1. SbO(AsO4) (P212121, No. 19): r2SCAN (remark: or more) hole effective mass in the heaviest direction 50 m₀
2. Na3TlF6 (P21/c): r2SCAN+rVV10 (remark: or more) hole effective mass in the heaviest direction 50 m₀
3. Mg7Cd8SnSi16P32 (P2, No. 3): r2SCAN hole effective mass in the heaviest direction 12.15 m₀, energy separation between the highest and second-highest valence bands at the VBM k-point 1.45 eV, minimum splitting between the top two valence bands near the VBM 1.32 eV, splitting between the spin-up and spin-down valence band maxima 0.00 eV
4. Na3Ni2TaO6 (C2/m): r2SCAN+U+rVV10 (remark: or more) hole effective mass in the heaviest direction 50 m₀
5. CdBeTe2 (Pna21): r2SCAN+rVV10 hole effective mass in the heaviest direction 1.11 m₀, energy separation between the highest and second-highest valence bands at the VBM k-point 0.02 eV, minimum splitting between the top two valence bands near the VBM 0.00 eV, splitting between the spin-up and spin-down valence band maxima 0.00 eV
6. Cu3GaAl10O18 (C2/m, No. 12): r2SCAN (remark: or more) hole effective mass in the heaviest direction 50 m₀
7. Nd2Ge3O9 (P-1, No. 2): r2SCAN (remark: or more) hole effective mass in the heaviest direction 50 m₀
8. B2C3N6 (R-3c, No. 167): a calculation of effective masses (r2SCAN on HSE06's structure, without spin-orbit coupling) (remark: or more) hole effective mass in the heaviest direction 50 m₀